DFT results

Compound & Space group & Method & Result \\
\hline
PtLaP & I4₁md, No. 109 & linear response in PBEsol & EPC constant λ 0.49 \\
lithium niobite & P6₃/mmc, No. 194 & hybrid DFT (HSE06) & calculated Eg (direct) 2.39 eV \\